DFT results

CaY2Te4 (P2/m) by r²SCAN+rVV10 -> mean phonon frequency (Ca) 160 cm-1, mean phonon frequency (Y) 132 cm-1, mean phonon frequency (Te) 98 cm-1
monoclinic Ba2Cd(BO3)2 (C2/m) by r²SCAN -> mean phonon frequency (Ba) 105 cm-1, mean phonon frequency (Cd) 129 cm-1, mean phonon frequency (B) 876 cm-1, mean phonon frequency (O) 439 cm-1
monoclinic SrMg3Si2 (C2/m) by r²SCAN -> mean phonon frequency (Sr) 97 cm-1, mean phonon frequency (Mg) 215 cm-1, mean phonon frequency (Si) 220 cm-1
monoclinic C2H3BF4LiN (P2_1/c) by r²SCAN+rVV10 -> mean phonon frequency (Li) 414 cm-1, mean phonon frequency (B) 908 cm-1, mean phonon frequency (C) 750 cm-1, mean phonon frequency (N) 536 cm-1, mean phonon frequency (H) 1608 cm-1, mean phonon frequency (F) 346 cm-1